Simulation summary

Q: What does RPBE-D3//r²SCAN+rVV10 give for ZrCl4 on unterminated Si(111)-(2×2) adatom/rest-atom surface (intact molecule, surface coverage 0.65 nm^-2) (remark: the same calculation in r2SCAN+rVV10 missed its lab check; partly dissociated, with a bond stretched by over 18%; at best metastable, as a reacted form is lower in r2SCAN+rVV10)?
A: The E_slab+ads − E_slab − E_ads,free is -1.10 eV.

Q: What does r²SCAN+rVV10//rev-vdW-DF2 give for the CH3Cl–MoSi2(110) adsorption system (tetragonal substrate, molybdenum/silicon surface termination) (remark: the same calculation in rev-vdW-DF2 missed its lab check)?
A: The chemisorption or physisorption energy (negative if bound) is -0.79 eV and the energy of formation from CH4(g), HCl(g) and H2(g) is 0.16 eV.

Task: estimate the rev-vdW-DF2//r²SCAN+rVV10 result for GaN(10-10) with one NH2 on each top Ga and one H on each top N, with adsorbed WF6 (intact molecule, surface coverage 1.01 nm^-2) (remark: not checked against measurements; a bond of the surface opens).
Answer: E_slab+ads − E_slab − E_ads,free -1.23 eV

Task: estimate the RPBE//rev-vdW-DF2 result for IrCl3 adsorbed on the Ir(111) surface precovered with 7.8 × 10^14 Cl atoms/cm² (supercell area of 1.03 nm²) (remark: the same calculation in rev-vdW-DF2 missed its lab check on clean surfaces; the layer rearranges into a higher form than its reference, and a lower one may exist; an adsorbed state may be short-lived; the search may have missed a lower arrangement of the layer).
Answer: chemisorption or physisorption energy (negative if bound) 0.07 eV

Task: estimate the rev-vdW-DF2 result for atomic F adsorbed on Ru/Si-terminated CsCl-type RuSi(110) precovered with 12.3 F per nm² (supercell area of 0.97 nm²) (remark: this method missed its lab check on clean surfaces; the surface itself rearranges; the layer rearranges into a lower form than its reference; the layer has a lower arrangement that the search missed; may include a further rebuilding of the surface).
Answer: chemisorption or physisorption energy (negative if bound) -4.24 eV

Q: What does r²SCAN+rVV10 give for MeOH adsorbed on GaAs(100)-(2×2), ending in As dimers with one H each (coverage 0.78 per nm², intact) (remark: not checked against measurements)?
A: The E_slab+ads − E_slab − E_ads,free is -0.41 eV.

Task: estimate the optB88-vdW//rev-vdW-DF2 result for adsorbed SiHCl3 on the Si-terminated tetragonal-phase WSi2(112) slab with a preadsorbed N(CH3)2 coverage of 4.0 nm⁻² (supercell area of 1.24 nm²) (remark: the same calculation in rev-vdW-DF2 missed its lab check on clean surfaces).
Answer: chemisorption or physisorption energy (negative if bound) -0.51 eV and E_ads − E_ads(clean surface), positive if weaker -0.01 eV

Task: estimate the RPBE//rev-vdW-DF2 result for SiH3Cl_ad on the NiSi(111) facet terminated by both Ni and Si and already bearing CO at a surface density of 8.6 nm⁻² (supercell area of 1.16 nm²) (remark: the same calculation in rev-vdW-DF2 missed its lab check on clean surfaces; the surface itself rearranges).
Answer: chemisorption or physisorption energy (negative if bound) 0.39 eV and E_ads − E_ads(clean surface), positive if weaker 0.21 eV

Q: What does RPBE-D3//r²SCAN+rVV10 give for SiF4 adsorbed on bare β-Si3N4(0001) (coverage 0.67 per nm², intact) (remark: not checked against measurements; partly dissociated, with a bond stretched by over 18%; the surface is metastable, as it has a lower form; at best metastable, as a reacted form is lower in r2SCAN+rVV10)?
A: The E_slab+ads − E_slab − E_ads,free is -0.39 eV.

Q: What does RPBE-D3//r²SCAN+rVV10 give for SiH3(NiPr2) on aminated m-HfO2(001) (3.8 bridging NH2 and 3.8 bridging OH per nm²) (intact molecule, surface coverage 0.95 nm^-2) (remark: not checked against measurements; the surface is metastable, as it has a lower form)?
A: The E_slab+ads − E_slab − E_ads,free is -0.72 eV.

Task: estimate the r²SCAN+rVV10//rev-vdW-DF2 result for RuCl2(CO)3 adsorbed on Ru(0001) with a precoverage of 7.9 CO nm⁻² (supercell area of 1.02 nm²) (remark: the same calculation in rev-vdW-DF2 missed its lab check on clean surfaces).
Answer: chemisorption or physisorption energy (negative if bound) -3.21 eV

Q: What does optB88-vdW//rev-vdW-DF2 give for RuCl4 on Al-terminated RuAl(100) with 6.5 preadsorbed CH3 per nm² (supercell area of 1.07 nm²) (remark: the same calculation in rev-vdW-DF2 missed its lab check on clean surfaces; the layer rearranges into a higher form than its reference, and a lower one may exist)?
A: The chemisorption or physisorption energy (negative if bound) is -2.73 eV and the E_ads − E_ads(clean surface), positive if weaker is 4.21 eV.

Q: What does rev-vdW-DF2 give for CoCp2 adsorbed on θ-TaN(0001), with a full layer of NH in the places of the next N (intact molecule, surface coverage 1.12 nm^-2) (remark: not checked against measurements; an idealized termination)?
A: The E_slab+ads − E_slab − E_ads,free is -0.51 eV.

Q: What does HSE06-D3//r²SCAN+rVV10 give for SiF4 adsorbed on fluorinated anatase TiO2(101), with 5.2 terminal F and 5.2 bridging F per nm² (intact molecule, surface coverage 0.86 nm^-2) (remark: not checked against measurements)?
A: The E_slab+ads − E_slab − E_ads,free is -0.29 eV.

Task: estimate the r²SCAN+rVV10//rev-vdW-DF2 result for Al(N(CH3)2)3 adsorbed on Al/Ni-terminated NiAl(110) precovered with 2.4 dmap per nm² (1.64 nm² cell, dmap: 1-dimethylamino-2-propoxide) (remark: the same calculation in rev-vdW-DF2 missed its lab check on clean surfaces; the surface itself rearranges; the layer rearranges into a higher form than its reference, and a lower one may exist; the layer has a lower arrangement that the search missed).
Answer: chemisorption or physisorption energy (negative if bound) -0.77 eV and E_ads − E_ads(clean surface), positive if weaker 1.99 eV

Task: estimate the r²SCAN+rVV10//rev-vdW-DF2 result for Al(iPr-amd)(C2H5)2 adsorbed on Al-terminated Ni2Al3(10-11) (iPr-amd: N,N'-diisopropylacetamidinate) (remark: the same calculation in rev-vdW-DF2 missed its lab check; some starts fell apart, so it may be short-lived).
Answer: chemisorption or physisorption energy (negative if bound) -1.91 eV and energy of formation from Al(s), CH4(g), NH3(g) and H2(g) 7.49 eV

Task: estimate the rev-vdW-DF2 result for SiCl3OC(CH3)(CHC(CH3)(O)) adsorbed on Sc/Si-terminated ScSi(010) (axes c < a < b) (remark: this method missed its lab check; a lower, chelated state may have been missed).
Answer: chemisorption or physisorption energy (negative if bound) -3.35 eV and E_form relative to CH4, H2O, SiH4, HCl and H2 gases -0.84 eV

Task: estimate the HSE06-D3//r²SCAN+rVV10 result for AlMe2(OiPr) adsorbed on hydroxylated bixbyite In2O3(111), with 3.4 bridging OH per nm² (coverage 0.56 per nm², intact) (remark: not checked against measurements; counts from the monomer, though the vapour can be largely dimers).
Answer: E_slab+ads − E_slab − E_ads,free -3.12 eV

Q: What does rev-vdW-DF2 give for TiBr4 adsorbed on Si-terminated C54-TiSi2(111) precovered with 17.6 H per nm² (1.36 nm² cell) (remark: this method missed its lab check on clean surfaces; the surface itself rearranges; an adsorbed state may be short-lived; the layer has a lower arrangement that the search missed; the search may have missed a lower arrangement of the layer; may include a further rebuilding of the surface)?
A: The chemisorption or physisorption energy (negative if bound) is -0.49 eV.

Q: What does optB88-vdW//rev-vdW-DF2 give for MoO2I2 adsorbed on Mo(321) with a precoverage of 7.2 CH3 nm⁻² (supercell area of 1.11 nm²) (remark: the same calculation in rev-vdW-DF2 missed its lab check on clean surfaces; the layer rearranges into a higher form than its reference, and a lower one may exist; the search may have missed a lower arrangement of the layer)?
A: The chemisorption or physisorption energy (negative if bound) is -3.81 eV.

Q: What does rev-vdW-DF2 give for Al(CH3)3 adsorbed on Al-terminated γ-TiAl(110) precovered with 4.4 N(CH3)2 per nm² (supercell area of 1.37 nm²) (remark: this method missed its lab check on clean surfaces; an adsorbed state may be short-lived; it may split as it lands)?
A: The chemisorption or physisorption energy (negative if bound) is -0.44 eV.

Q: What does rev-vdW-DF2//r²SCAN+rVV10 give for N2H4 adsorbed on fluorinated rutile SnO2(110), with 4.7 terminal F and 4.7 bridging F per nm² (coverage 0.78 per nm², intact) (remark: not checked against measurements; depends on the slab's thickness)?
A: The E_slab+ads − E_slab − E_ads,free is -1.46 eV.

Q: What does r²SCAN+rVV10//rev-vdW-DF2 give for Al(Me-amd)(CH3)2 adsorbed on Al/Cu-terminated θ-CuAl2(101) (Me-amd: N,N'-dimethylacetamidinate) (remark: the same calculation in rev-vdW-DF2 missed its lab check)?
A: The chemisorption or physisorption energy (negative if bound) is -1.61 eV and the energy of formation from Al(s), CH4(g), NH3(g) and H2(g) is 3.64 eV.

Task: estimate the ωB97M-V//r²SCAN+rVV10 result for CoCp2 adsorbed on bare AlN(10-10) (coverage 1.08 per nm², intact) (remark: not checked against measurements; partly dissociated, with a bond stretched by over 18%; at best metastable, as a reacted form is lower in r2SCAN+rVV10).
Answer: E_slab+ads − E_slab − E_ads,free -2.06 eV

Task: estimate the r²SCAN+rVV10//rev-vdW-DF2 result for H2 adsorbed on Si-terminated NiSi2(111) precovered with 7.8 H per nm² (1.15 nm² cell) (remark: the same calculation in rev-vdW-DF2 missed its lab check on clean surfaces).
Answer: chemisorption or physisorption energy (negative if bound) -0.03 eV and E_ads − E_ads(clean surface), positive if weaker 0.01 eV

Task: estimate the RPBE//rev-vdW-DF2 result for CH3OH/Rh(100) (remark: the same calculation in rev-vdW-DF2 missed its lab check).
Answer: chemisorption or physisorption energy (negative if bound) -0.08 eV and energy of formation from CH4(g), H2O(g) and H2(g) 1.21 eV

Q: What does RPBE//rev-vdW-DF2 give for Al(CH3CH(CH2)CH3)2(CH3O) adsorbed on Al-terminated D023-ZrAl3(110) (remark: the same calculation in rev-vdW-DF2 missed its lab check; some starts fell apart, so it may be short-lived)?
A: The chemisorption or physisorption energy (negative if bound) is -0.64 eV and the energy of formation from Al(s), CH4(g), H2O(g) and H2(g) is 6.39 eV.

Q: What does RPBE-D3//r²SCAN+rVV10 give for EtOH adsorbed on α-cristobalite SiO2(101) with 4.9 OCH3 per nm² (intact molecule, surface coverage 0.61 nm^-2) (remark: not checked against measurements; distant slab atoms move, so it may depend on the cell's size)?
A: The E_slab+ads − E_slab − E_ads,free is -0.47 eV.

Q: What does HSE06-D3//r²SCAN+rVV10 give for OH adsorbed on bare NiO(100) (coverage 0.73 per nm², intact) (remark: not checked against measurements; the gap nearly closes, so it's sensitive to the cell and method; no Hubbard U)?
A: The E_slab+ads − E_slab − E_ads,free is -1.12 eV.

Q: What does RPBE-D3//r²SCAN+rVV10 give for ZrCp(NMe2)3 adsorbed on hydroxylated monoclinic ZrO2(-111), with 4.5 bridging OH per nm² (coverage 0.75 per nm², intact) (remark: not checked against measurements; partly dissociated, with a bond stretched by over 18%; a bond of the surface opens)?
A: The E_slab+ads − E_slab − E_ads,free is -1.54 eV.

Task: estimate the r²SCAN+rVV10 result for W(NtBu)2(NMe2)2 adsorbed on bare Si0.5Ge0.5(100), with buckled dimers (p(2×2)) (intact molecule, surface coverage 0.41 nm^-2) (remark: this method missed its lab check; partly dissociated, with a bond stretched by over 18%; one random arrangement of the alloy).
Answer: E_slab+ads − E_slab − E_ads,free -3.27 eV

Q: What does r²SCAN+rVV10 give for Zr(NEtMe)4 adsorbed on bare In0.5Ga0.5As(110) (coverage 0.51 per nm², intact) (remark: this method missed its lab check; the alloy is an ordered stand-in)?
A: The E_slab+ads − E_slab − E_ads,free is -2.05 eV.